Simulation summary

crystal, case, method, remark, shortest bond from adsorbate Cl to surface Hf [angstrom], shortest bond from adsorbate B to surface O [angstrom], shortest donor-H-to-acceptor distance in O-H···Cl hydrogen bonds from the surface [angstrom], maximum adsorption-induced B–Cl bond length change [angstrom]
"BCl₃ adsorbed on the hydroxylated (1̄11) surface of monoclinic HfO₂ carrying 2.3 terminal OH, 2.3 bridging OH and 2.3 H₂O per nm²", "adsorbed as the whole molecule, 0.76 per square nanometre", r2SCAN+rVV10, "partly dissociated, with a bond stretched by over 18%; a bond of the surface opens", 2.71, 1.36, 2.23, 0.323